First-principles data

[WC] Sr2CuO2I (R-3m), -0.8% biaxial strain in the (0001) plane: atomic volume = 23.2 Å³/atom
[RS-DDH] C4H3Cl2NS (P21/c), at 3 GPa: calculated bandgap = 5.09 eV
[TASK] calcium stannate (CaSnO3) (R-3), -1.5% biaxial strain in the (0001) plane: electron effective mass m* = 0.48 m_e
[HSE06 hybrid DFT] FrCsAu6Se4 (C2/m): calculated lowest direct band-gap energy E_dir = 3.034 eV
[GW (G0W0@PBEsol)] LiAgAl2Sn2Se8 (Imm2): calculated lowest direct band-gap energy E_dir = 0.649 eV, optical transition energy (median) = 5.000 eV
[BEEF-vdW] Ag8Tl (I4/mmm) (remark: doubtful: the k-mesh, or the interpolation on it, may be too coarse): density of electronic states g(E) within roughly 0.2 eV on either side of the Fermi level = 0.287 states/eV per atom
[HSE06 hybrid DFT] NaLiBeGeSe4 (I-4), -0.5% uniaxial strain along [001]: a = 6.224 Å, unit-cell edge length c = 9.529 Å, density ρ = 3.846 g/cm^3, average nearest-neighbor distance ⟨d_NN⟩ = 2.385 Å, shortest Se nearest-neighbour distance = 2.248 Å, largest Se–ligand distance in the first coordination shell = 2.831 Å
[PET-MAD-S 1.6 (machine-learned potential)] YPt2Al (P63/mmc): bulk modulus = 118 GPa
[DFT (PBEsol)] LiCN (Cc), at 0.5 GPa: density ρ = 1.324 g/cm^3, average nearest-neighbor distance ⟨d_NN⟩ = 1.488 Å, mean distance between the lithium site and the 8 closest atoms = 2.499 Å; vs experiment: LiCN (orthorhombic, Pnma) at ambient pressure: density = 1.0755 g/cm³
[mBEEF] Ti2Ag2ZnF14 (C2/m) (remark: doubtful: it includes the strain energy of another functional's geometry): ΔH_f = -2.68 eV/atom
[rev-vdW-DF2] ordered Si0.5Ge0.5SbSe3 (R-3), R-3 order with 0% unlike pairs: atomic volume = 26.6 Å³/atom
[PET-OMAD-S (machine-learned potential)] CaAuAs (P-62m): VRH shear modulus G = 33.15 GPa, modulus of elasticity (Hill average) = 87.19 GPa, total energy with respect to the P-6m2 structure = -10.35 meV atom⁻¹, Poisson's ratio (Hill) = 0.315, polycrystalline P-wave velocity = 3.811 km s⁻¹, shear sound speed (polycrystalline) = 1.981 km s⁻¹
[HSE12] ordered Hf0.75Ti0.25RhSi (Cc): calculated bandgap = 0.00 eV
[r2SCAN meta-GGA] Cd3Be5S4Se4 (P3m1), at 12 GPa: reciprocal of the direction-averaged inverse hole effective mass = 0.421 m_e
[r2SCAN meta-GGA] BaPtBiO6 (P312): density of electronic states g(E) within roughly 0.2 eV on either side of the Fermi level = 0.859 states/eV per atom
[vdW-DF-C09] TiNi5As (P4/mmm): density of electronic states g(E) within roughly 0.2 eV on either side of the Fermi level = 0.460 states/eV per atom